{"compound": "Ti6Ga2O", "space_group": "No. 225", "system": "element: Ti", "method": "PBEsol+U+V", "average linear-response Hubbard U [eV]": 4.92, "average metal–ligand intersite Hubbard V from linear response [eV]": 0.81}
{"compound": "spinel cobalt manganite", "system": "element: Mn", "method": "PBEsol+U+V", "average linear-response Hubbard U [eV]": 6.78, "average metal–ligand intersite Hubbard V from linear response [eV]": 0.91, "PBEsol+U+V d-orbital weight at the VBM [%]": 27}
{"compound": "V7(PO4)6", "space_group": "No. 2", "system": "element: V", "method": "PBEsol+U+V", "average linear-response Hubbard U [eV]": 6.43, "average metal–ligand intersite Hubbard V from linear response [eV]": 1.26, "PBEsol+U+V d-orbital weight at the VBM [%]": 65}